{"compound": "tetragonal (P42/nmc) HfO2 with Te on 3.12% of the cation sites", "system": "stress-free, one quasi-random Hf31TeO64 cell", "method": "r2SCAN+rVV10", "remark": "not checked against measurements", "shortest pseudocubic lattice parameter [Å]": 5.062, "b_pc (a_pc ≤ b_pc ≤ c_pc) [Å]": 5.066, "length of the longest pseudocubic cell edge [Å]": 5.194}
{"compound": "orthorhombic Pca2₁ HfO2", "system": "clamped to the polar phase's (111) plane at -3% biaxial strain, in its own lowest orientation", "method": "GGA-PBEsol", "remark": "not checked against measurements", "shortest pseudocubic lattice parameter [Å]": 4.973, "b_pc (a_pc ≤ b_pc ≤ c_pc) [Å]": 4.989, "length of the longest pseudocubic cell edge [Å]": 5.159}
{"compound": "aluminum-doped tetragonal Hf0.5Zr0.5O2 (P42/nmc), 6.25% of cation sites, with O vacancies on 1.56% (compensating) plus 1.56% (uncompensated) of O sites", "system": "stress-free, one quasi-random Hf15Zr15Al2O62 cell", "method": "HSE06 hybrid DFT", "remark": "not checked against measurements; the tetragonal cell is distorted, and is tetragonal only on average", "shortest pseudocubic lattice parameter [Å]": 5.052, "b_pc (a_pc ≤ b_pc ≤ c_pc) [Å]": 5.053, "length of the longest pseudocubic cell edge [Å]": 5.181}
{"compound": "La/Gd co-doped ZrO2 (6.25/6.25 cat.%, antipolar o-phase, Pbca) with 3.12% of its O sites vacant for charge balance", "system": "stress-free, one quasi-random Zr28La2Gd2O62 cell", "method": "r2SCAN meta-GGA", "remark": "not checked against measurements", "shortest pseudocubic lattice parameter [Å]": 5.154, "b_pc (a_pc ≤ b_pc ≤ c_pc) [Å]": 5.171, "length of the longest pseudocubic cell edge [Å]": 5.281}